First-principles data

* reaction SiClOCH(CH2N(CH3)2)(CH3)* → SiOCH(CH2N(CH3)2)(CH3)* + Cl* on Ni/Si-terminated NiSi(010) (axes b < a < c): rev-vdW-DF2 (remark: this method missed its lab check; the surface itself rearranges) energy barrier for the surface reaction from the adsorbed initial state 0.36 eV
* the reaction RhCl(PF3)2* → RhCl(PF3)* + PF3* on Si-terminated MnP-type RhSi(011) (axes b < a < c): RPBE//rev-vdW-DF2 (remark: it probably has a faster way to split) energy barrier for the surface reaction from the adsorbed initial state 0.87 eV, energy of the activated complex relative to the reactant in the gas phase -1.61 eV
* the reaction N2H4* → 2 NH2* on Ru(0001): rev-vdW-DF2 (remark: this method missed its lab check) energy barrier for the surface reaction from the adsorbed initial state 0.31 eV, energy of the activated complex relative to the reactant in the gas phase -1.43 eV
* AlH(CH3)(a) → Al(CH3)(a) + H(a) on the Al-terminated (001) face of θ-CuAl2: RPBE//rev-vdW-DF2 (remark: the surface itself rearranges) energy barrier for the surface reaction from the adsorbed initial state 0.44 eV
* MoCl5* dissociation to MoCl4* + Cl* over Si-precovered, Si-terminated tetragonal MoSi2(112) (16.9 adatoms/nm²), 1.24 nm² cell: RPBE//rev-vdW-DF2 (remark: the surface itself rearranges; the layer rearranges into a lower form than its reference; the layer has a lower arrangement that the search missed; counts from the reactant's rearranged layer; the top may be too high, as its layer is in a higher form than the reactant's) energy barrier for the surface reaction from the adsorbed initial state 0.75 eV
* surface reaction SiOH_ads → OH_ads + Si_ads on single-crystal W(110): optB88-vdW//rev-vdW-DF2 (remark: the same calculation in rev-vdW-DF2 missed its lab check) energy barrier for the surface reaction from the adsorbed initial state 0.79 eV
* H transfer from adsorbed CpH to the Al/Co-terminated CoAl(110) surface to form adsorbed Cp: r2SCAN+rVV10//rev-vdW-DF2 (remark: the same calculation in rev-vdW-DF2 missed its lab check; the slab's lower magnetic state isn't used) energy barrier for the surface reaction from the adsorbed initial state 0.93 eV, energy of the activated complex relative to the reactant in the gas phase -1.46 eV
* the reaction CCCC* → CCC* + C* on Si-terminated PtSi(011) (axes b < a < c): rev-vdW-DF2 (remark: this method missed its lab check; the surface itself rearranges) energy barrier for the surface reaction from the adsorbed initial state 2.91 eV
* surface reaction CH3NC_ads → CH2NC_ads + H_ads on single-crystal Mo(110): rev-vdW-DF2 (remark: this method missed its lab check) energy barrier for the surface reaction from the adsorbed initial state 0.94 eV
* bond cleavage in Mo(NH)F4* yielding Mo(NH)F3* and F* on the Mo/N-terminated (001) facet of β-phase Mo2N: optB88-vdW//rev-vdW-DF2 (remark: the same calculation in rev-vdW-DF2 missed its lab check) energy barrier for the surface reaction from the adsorbed initial state 0.59 eV
* bond cleavage in adsorbed SiI3N(C(CH3)(NCH(CH3)2))(CH(CH3)2) yielding the adsorbates SiI2N(C(CH3)(NCH(CH3)2))(CH(CH3)2) and I on CoSi(100) with mixed Co/Si termination: optB88-vdW//rev-vdW-DF2 (remark: the same calculation in rev-vdW-DF2 missed its lab check; an adsorbate has partly split; a lower, chelated state may have been missed; only an estimate, as no saddle converged) energy barrier for the surface reaction from the adsorbed initial state 0.10 eV
* Al(CH3)2F(ads) → Al(CH3)F(ads) + CH3(ads) on Al3Ti(110) with Al termination: optB88-vdW//rev-vdW-DF2 (remark: the same calculation in rev-vdW-DF2 missed its lab check) energy barrier for the surface reaction from the adsorbed initial state 0.03 eV, energy of the activated complex relative to the reactant in the gas phase -1.29 eV
* dissociation of adsorbed Ir(cyclo[CCHCHCHCH])(C2H4)2 into Ir(C2H4)2* and cyclo[CCHCHCHCH]* on Ir(111): RPBE//rev-vdW-DF2 (remark: the saddle has no imaginary mode on a rigid slab; the saddle is mainly another motion than the bond's breaking) energy barrier for the surface reaction from the adsorbed initial state 0.69 eV
* the reaction CH3COH* → CH3CO* + H* on Rh(111): RPBE//rev-vdW-DF2 energy barrier for the surface reaction from the adsorbed initial state 0.53 eV
* the reaction SiBr2I2* → SiBr2I* + I* on Si-terminated NbSi2(10-12): optB88-vdW//rev-vdW-DF2 (remark: the same calculation in rev-vdW-DF2 missed its lab check) energy barrier for the surface reaction from the adsorbed initial state 0.01 eV, energy of the activated complex relative to the reactant in the gas phase -0.83 eV
* the reaction SiIN(CH3)2* → N(CH3)2* + SiI* on Si/Ti-terminated C54-TiSi2(131) (axes a < b < c): optB88-vdW//rev-vdW-DF2 (remark: the same calculation in rev-vdW-DF2 missed its lab check; a bond is so stretched that an adsorbate may be little more than its pieces; the barrier may be far too high, as the path may not begin at the reactant's lowest pose) energy barrier for the surface reaction from the adsorbed initial state 1.75 eV
* the reaction CoH(PF3)2* → Co(PF3)2* + H* on Co(0001): r2SCAN+rVV10//rev-vdW-DF2 (remark: the same calculation in rev-vdW-DF2 missed its lab check) energy barrier for the surface reaction from the adsorbed initial state 0.34 eV
* SiH3N(CH3)2(a) → N(CH3)2(a) + SiH3(a) at the Si-terminated WSi2(112) surface, tetragonal polymorph: RPBE//rev-vdW-DF2 energy barrier for the surface reaction from the adsorbed initial state 0.63 eV, energy of the activated complex relative to the reactant in the gas phase 0.39 eV
* scission of surface-bound CH2NH into surface-bound CH2 and NH on Cu(111): optB88-vdW//rev-vdW-DF2 (remark: the same calculation in rev-vdW-DF2 missed its lab check) energy barrier for the surface reaction from the adsorbed initial state 1.63 eV, energy of the activated complex relative to the reactant in the gas phase 0.86 eV
* the reaction Al(CH2CHCH2)(C2H5)2* → Al(C2H5)2* + CH2CHCH2* on Al/Ir-terminated IrAl(110): r2SCAN+rVV10//rev-vdW-DF2 (remark: the same calculation in rev-vdW-DF2 missed its lab check) energy barrier for the surface reaction from the adsorbed initial state 0.40 eV, energy of the activated complex relative to the reactant in the gas phase -2.99 eV
* reaction Ti(N(CH3)2)2(Cp)* → Ti(N(CH3)2)2* + (Cp)* on N/Ti-terminated TiN(100): rev-vdW-DF2 (remark: this method missed its lab check; DFT didn't follow the whole path) energy barrier for the surface reaction from the adsorbed initial state 1.18 eV
* CH3CN(ads) → CH3C(ads) + N(ads) on NiAl(110) with mixed Al/Ni termination: RPBE//rev-vdW-DF2 energy barrier for the surface reaction from the adsorbed initial state 1.56 eV, energy of the activated complex relative to the reactant in the gas phase 1.43 eV
* CH2NC(CH3)NC* → CH3CNCH2* + CN* step on the Ni-terminated (100) facet of δ-Ni2Si, indexed with b < a < c: rev-vdW-DF2 (remark: this method missed its lab check) energy barrier for the surface reaction from the adsorbed initial state 0.66 eV
* reaction cyclo[C(CH3)(SiI)CHCHCHCH]* → (MeCp)* + SiI* on Si-terminated ZrSi2(021) (axes c < a < b): r2SCAN+rVV10//rev-vdW-DF2 (remark: the same calculation in rev-vdW-DF2 missed its lab check) energy barrier for the surface reaction from the adsorbed initial state 0.34 eV
* reaction CH* → C* + H* on Al-terminated γ-TiAl(110): RPBE//rev-vdW-DF2 energy barrier for the surface reaction from the adsorbed initial state 1.26 eV
* the reaction Al(CH3CH(CH2)CH3)3F* → Al(CH3CH(CH2)CH3)3* + F* on Al/Rh-terminated RhAl(110): rev-vdW-DF2 (remark: this method missed its lab check) energy barrier for the surface reaction from the adsorbed initial state 1.13 eV
* reaction CHCC* → CH* + C2* on Si-terminated IrSi(011) (axes b < a < c): r2SCAN+rVV10//rev-vdW-DF2 (remark: the same calculation in rev-vdW-DF2 missed its lab check) energy barrier for the surface reaction from the adsorbed initial state 1.57 eV